Calculated properties

When Mg2ZrSiO6 (#146) is calculated with RPBE, the average electron effective mass is 1.10 mₑ. When MgPt (#198) is calculated with PBE, the lattice parameter a is 5.089 angstrom, the ρ is 11.06 g/cm^3, the avg. NN distance rNN is 2.672 angstrom, the minimum first-shell distance around Pt is 2.672 angstrom and the longest Pt–X distance (X = first-shell neighbor) is 2.773 angstrom. As measured, it has a = 4.863 Å (FeSi type (B20)). When CuCrNbO4 (C2221) is calculated with PBE+U, the E_form is -2.1 eV/atom. When BiRuLa2O6 (R3) (at 2.5 GPa) is calculated with PBE (remark: doubtful: the cells may differ in a second way, such as a distortion that only some of them made, so their differences needn't come from the stated change), the dilatation ΔV/V is -4.337 %.